| Compound | Space group | Case | Functional | Result |
|---|---|---|---|---|
| Sn2SeTe | Cm | on the lattice of Ge2SeTe | r2SCAN meta-GGA | mean distance to the nearest neighbour 2.884 Å; mean distance from the Sn site to its 6 nearest neighbours 2.976 Å |
| SrAl2TiO6 | P4/mmm | on the lattice of BaAl2TiO6 | DFT (PBEsol) | mean distance to the nearest neighbour 1.988 Å; mean distance from the Sr site to its 12 nearest neighbours 2.757 Å |
| tetragonal caesium lead iodide | - | under biaxial strain of +2% in the (001) plane, other dimensions fixed | DFT (PBE) | mean distance to the nearest neighbour 3.425 Å; shortest distance from I to its first shell of neighbours 3.255 Å; longest distance from I to its first shell of neighbours 3.272 Å |
| ordered SnZr0.5Ti0.5O3 | P4mm | keeping the Pb2ZrTiO6 lattice | DFT (PBE) | mean distance to the nearest neighbour 2.042 Å; mean distance from the Sn site to its 4 nearest neighbours 2.419 Å |
| InGaSeTe | Cm | +1.5% biaxial strain in the (100) plane, other dimensions held | PBE+D3(BJ) | mean distance to the nearest neighbour 2.633 Å; shortest distance from Se to its first shell of neighbours 2.534 Å; longest distance from Se to its first shell of neighbours 2.669 Å |
| NdOCl | P4/nmm | on the lattice of NdOBr | DFT (PBEsol) | mean distance to the nearest neighbour 2.584 Å; mean distance from the Cl site to its 18 nearest neighbours 3.520 Å |
| ordered Sc0.5In0.25Al0.25N | P2/m | shear strain of +5.4% between the [100] and [010] directions | DFT (PBEsol) | mean distance to the nearest neighbour 2.155 Å; shortest distance from Al to its first shell of neighbours 2.114 Å; longest distance from Al to its first shell of neighbours 2.237 Å |
| Pb5AgLa | P4/mmm | under biaxial strain of +1.5% in the (001) plane, other dimensions fixed | DFT (PBEsol) | mean distance to the nearest neighbour 3.152 Å; shortest distance from La to its first shell of neighbours 3.470 Å; longest distance from La to its first shell of neighbours 4.017 Å |
| Sn2AgAu | P-3m1 | keeping the AuInSn2 lattice | DFT (PBE) | mean distance to the nearest neighbour 2.972 Å; mean distance from the Ag site to its 8 nearest neighbours 3.162 Å |
| ordered Zr0.5Ti0.5Pb | Pmma | under uniaxial strain of +3% in the [100] direction, other dimensions fixed | DFT-LDA | mean distance to the nearest neighbour 2.959 Å; shortest distance from Ti to its first shell of neighbours 2.959 Å; longest distance from Ti to its first shell of neighbours 3.353 Å |
| AlLuN2 | I4_1/amd | keeping the YAlN2 lattice | DFT (PBE) | mean distance to the nearest neighbour 2.064 Å; mean distance from the Lu site to its 6 nearest neighbours 2.352 Å |
| ZnSnSe2 | - | two-dimensional structure, keeping the SnZnS2 lattice | r2SCAN meta-GGA | mean distance to the nearest neighbour 2.511 Å; height between the outermost atoms 5.103 Å; mean distance from the Se site to its 3 nearest neighbours 2.511 Å |
| NiCoGeSi | P2_1 | under uniaxial strain of +3.6% in the [010] direction, other dimensions fixed | DFT (PBE) | mean distance to the nearest neighbour 2.357 Å; shortest distance from Co to its first shell of neighbours 2.318 Å; longest distance from Co to its first shell of neighbours 2.915 Å |
| ordered In0.75Al0.25N | Cm | under biaxial strain of +1.5% in the (001) plane, other dimensions fixed | r2SCAN meta-GGA | mean distance to the nearest neighbour 2.040 Å; shortest distance from N to its first shell of neighbours 1.929 Å; longest distance from N to its first shell of neighbours 2.243 Å |
| GST-124 | - | two-dimensional structure, keeping the SnSb2Te4 lattice | DFT (PBE) | mean distance to the nearest neighbour 3.028 Å; height between the outermost atoms 10.71 Å; mean distance from the Ge site to its 6 nearest neighbours 3.031 Å |
| rhombohedral elemental bismuth | R-3m | shear strain of +4.5% between the [0001] and [11-20] directions | DFT (PBE) | mean distance to the nearest neighbour 3.083 Å; shortest distance from Bi to its first shell of neighbours 3.083 Å; longest distance from Bi to its first shell of neighbours 3.142 Å |
| cubic RbNiF3 | Pm-3m | on the lattice of KNiF3 | DFT (PBE) | mean distance to the nearest neighbour 2.197 Å; mean distance from the Rb site to its 12 nearest neighbours 2.870 Å |
| NbTa2N3 | P-62m | shear strain of +3% between the [1-100] and [11-20] directions | DFT (PBEsol) | mean distance to the nearest neighbour 2.078 Å; shortest distance from N to its first shell of neighbours 2.035 Å; longest distance from N to its first shell of neighbours 2.161 Å |
| Cd2HgTe3 | P3m1 | keeping the HgZn2Te3 lattice | DFT (PBEsol) | mean distance to the nearest neighbour 2.691 Å; mean distance from the Cd site to its 4 nearest neighbours 2.690 Å |
| SnPbCs2Cl6 | P4/mmm | shear strain of +1.8% between the [110] and [001] directions | DFT (PBEsol) | mean distance to the nearest neighbour 2.996 Å; shortest distance from Cs to its first shell of neighbours 3.886 Å; longest distance from Cs to its first shell of neighbours 3.999 Å |
| Co3Hf3Ge2Si | P-6 | keeping the Ti3Co3Ge2Si lattice | DFT (PBEsol) | mean distance to the nearest neighbour 2.409 Å; mean distance from the Hf site to its 15 nearest neighbours 2.832 Å |
| WHfO5 | Pmn2_1 | keeping the TiWO5 lattice | DFT (PBEsol) | mean distance to the nearest neighbour 1.854 Å; mean distance from the Hf site to its first shell of neighbours 1.935 Å |
| rutile germanium oxide | P4_2/mnm | shear strain of +1.5% between the [110] and [001] directions | DFT (PBE) | mean distance to the nearest neighbour 1.895 Å; shortest distance from O to its first shell of neighbours 1.889 Å; longest distance from O to its first shell of neighbours 1.950 Å |
| ordered CaHf0.5Zr0.5O3 | P4/mmm | keeping the Sr2HfZrO6 lattice | DFT (PBEsol) | mean distance to the nearest neighbour 2.226 Å; mean distance from the Ca site to its 12 nearest neighbours 2.912 Å |
| GaAlPSb | Pmm2 | on the lattice of GaAlAsSb | DFT (PBEsol) | mean distance to the nearest neighbour 2.511 Å; mean distance from the P site to its 4 nearest neighbours 2.470 Å |
| AlBN2 | P3m1 | shear strain of +0.75% between the [1-100] and [11-20] directions | DFT (PBE) | mean distance to the nearest neighbour 1.646 Å; shortest distance from B to its first shell of neighbours 1.523 Å; longest distance from B to its first shell of neighbours 1.523 Å |
| InS | - | sheet, +1.6% uniaxial strain in its plane, at right angles to a shortest lattice vector, other dimensions held | DFT (PBE) | mean distance to the nearest neighbour 2.552 Å; height between the outermost atoms 5.146 Å; shortest distance from S to its first shell of neighbours 2.552 Å; longest distance from S to its first shell of neighbours 2.560 Å |
| ordered Sn1.5Ge1.5N4 | R3 | under biaxial strain of +1.6% in the (0001) plane, other dimensions fixed | DFT (PBE) | mean distance to the nearest neighbour 1.923 Å; shortest distance from N to its first shell of neighbours 1.858 Å; longest distance from N to its first shell of neighbours 2.084 Å |
| demicheleite-(Br) (bismuth sulfide bromide) | - | under biaxial strain of +3% in the (100) plane, other dimensions fixed | PBE+D3(BJ) | mean distance to the nearest neighbour 2.761 Å; shortest distance from Bi to its first shell of neighbours 2.615 Å; longest distance from Bi to its first shell of neighbours 3.052 Å |
| wurtzite zinc(II) sulfide | - | shear strain of +2.4% between the [11-20] and [1-100] directions | DFT (PBE) | mean distance to the nearest neighbour 2.353 Å; shortest distance from S to its first shell of neighbours 2.353 Å; longest distance from S to its first shell of neighbours 2.363 Å |
| Ti3MoSe4Te4 | P3m1 | on the lattice of W3MoSe4Te4 | rev-vdW-DF2 | mean distance to the nearest neighbour 2.631 Å; mean distance from the Ti site to its 6 nearest neighbours 2.656 Å |
| NiCoFe2 | Cmcm | keeping the Fe2CoPd lattice | DFT (PBEsol) | mean distance to the nearest neighbour 2.462 Å; mean distance from the Ni site to its 14 nearest neighbours 2.698 Å |